[DFT (PBE)] rhombohedral PbCdTe₂ [R3̄m], (112̄0) surface plane, film thickness 9.0 Å: surface energy σ = 0.14 J m⁻²
[DFT (PBEsol)] orthorhombic BiSeI [Pnma], (010) surface plane, film thickness 8.4 Å (remark: doubtful: it includes the strain energy of another functional's geometry): surface energy σ = 0.27 J m⁻²
[PET-OMAD-S (machine-learned potential)] monoclinic TiMo₂S₄ [C2/m], (010) surface plane, film thickness 4.7 Å: surface energy σ = 1.15 J m⁻²
[r2SCAN meta-GGA] monoclinic Zr₂NbMoC₄ [C2/m], (010) surface plane, film thickness 4.8 Å (remark: doubtful: it includes the strain energy of another functional's geometry): surface energy σ = 3.15 J m⁻²
[SevenNet-0 (machine-learned potential)] hexagonal TiO₂ [P6₂22], (112̄0) surface plane, film thickness 6.7 Å: surface energy σ = 0.54 J m⁻²; vs expt.: TiO2 (rutile, P42/mnm): mean surface energy = 2.2 J/m² (calorimetry)
[MACE-MPA-0 (machine-learned potential)] CsCl-type MgRh [Pm3̄m], (110) surface plane, film thickness 11.0 Å: surface energy σ = 1.48 J m⁻²
[DFT (PBE)] rhombohedral BiAs [R3m], (112̄0) surface plane, film thickness 8.4 Å (remark: doubtful: it includes the strain energy of another functional's geometry): surface energy σ = 0.31 J m⁻²
[DFT (PBE)] TaNb3 [Fm-3m], (110) surface, 9.3 Å film (remark: doubtful: it includes the strain energy of another functional's geometry): surface energy σ = 2.14 J m⁻²
[r2SCAN meta-GGA] orthorhombic Ta₂NbSi₆ [C222], (001) surface plane, film thickness 19.8 Å (remark: doubtful: it includes the strain energy of another functional's geometry): surface energy σ = 2.57 J m⁻²
[DFT (PBE)] orthorhombic Ni₂GeSi [Pmn2₁], (100) surface plane, film thickness 10.2 Å: surface energy σ = 1.57 J m⁻²
[CHGNet 0.3.0 (machine-learned potential)] trigonal Au₃Mg₂ [P3̄m1], (0001) surface plane, film thickness 11.2 Å: surface energy σ = 0.14 J m⁻²
[PET-OMat-S (machine-learned potential)] rhombohedral Hf₂CN [R3̄m], (112̄0) surface plane, film thickness 8.0 Å: surface energy σ = 2.93 J m⁻²
[PET-OMAD-S (machine-learned potential)] tetragonal Cs₅Sr₂BiSb₂ [I4mm], (100) surface plane, film thickness 9.0 Å (remark: doubtful: the cells may differ in a second way, such as a distortion that only some of them made, so their differences needn't come from the stated change): surface energy σ = 0.26 J m⁻²
[DFT-LDA] orthorhombic Ti₂N₂O [Cmc2₁], (010) surface plane, film thickness 12.0 Å (remark: doubtful: it includes the strain energy of another functional's geometry): surface energy σ = 1.57 J m⁻²
[CHGNet 0.3.0 (machine-learned potential)] TiNiSi-type MnCoSi, (100) surface plane, film thickness 8.6 Å: surface energy σ = 1.28 J m⁻²
[r2SCAN+rVV10] bcc In, (111) surface plane, film thickness 9.9 Å (remark: doubtful: it includes the strain energy of another functional's geometry): surface energy σ = 0.43 J m⁻²; vs expt.: In (I4/mmm): mean surface energy = 0.63 J/m² (generally measured just below melting point)
[DFT (PBEsol)] monoclinic PtCu₂ [P2₁/m], (010) surface plane, film thickness 4.1 Å: surface energy σ = 2.11 J m⁻²
[DFT (PBEsol)] HfTaSi2 [R-3m], (11-20) surface, 5.5 Å film: surface energy σ = 2.15 J m⁻²
[DFT (PBE)] trigonal Al₃AsSb₂ [P3m1], (112̄0) surface plane, film thickness 10.6 Å (remark: doubtful: it includes the strain energy of another functional's geometry): surface energy σ = 0.56 J m⁻²
[DFT (PBE)] rhombohedral Al₅P₃N₂ [R3m], (112̄0) surface plane, film thickness 7.2 Å: surface energy σ = 0.44 J m⁻²
[DFT (PBE)] tetragonal RuAl₂ [I4/mmm], (110) surface plane, film thickness 4.5 Å: surface energy σ = 1.73 J m⁻²
[r2SCAN meta-GGA] pyrite-type PdSe₂, (010) surface plane, film thickness 12.7 Å: surface energy σ = 0.27 J m⁻²
[PET-OMAD-S (machine-learned potential)] tetragonal PbSn₄Se₅ [I4/mmm], (100) surface plane, film thickness 6.3 Å: surface energy σ = 0.58 J m⁻²
[DFT (PBEsol)] Co2NiSi6 [P-3m1], (11-20) surface, 5.7 Å film: surface energy σ = 1.88 J m⁻²
[MACE-MPA-0 (machine-learned potential)] monoclinic HfCoNiSi₂ [C2/m], (010) surface plane, film thickness 5.5 Å: surface energy σ = 2.22 J m⁻²
[DFT (PBEsol)] trigonal MnNiTe₂ [P3̄m1], (101̄0) surface plane, film thickness 10.4 Å: surface energy σ = 0.55 J m⁻²
[MEAM (force field)] monoclinic NiCu₅ [C2/m], (100) surface plane, film thickness 4.1 Å: surface energy σ = 1.20 J m⁻²
[SevenNet-0 (machine-learned potential)] wurtzite BeO, (101̄0) surface plane, film thickness 4.7 Å: surface energy σ = 0.74 J m⁻²
[PET-OMAD-S (machine-learned potential)] HfTaC2 [P4/mmm], (110) surface, 6.8 Å film: surface energy σ = 1.79 J m⁻²
[DFT (PBE)] cubic CsKMnH₆ [F4̄3m], (110) surface plane, film thickness 12.0 Å (remark: doubtful: it includes the strain energy of another functional's geometry): surface energy σ = 0.15 J m⁻²
[r2SCAN meta-GGA] monoclinic ZrTiGe₂Si₂ [C2], (100) surface plane, film thickness 4.4 Å: surface energy σ = 1.25 J m⁻²
[DFT-LDA] hexagonal Hg [P6₃/mmc], (112̄0) surface plane, film thickness 11.4 Å: surface energy σ = 1.18 J m⁻²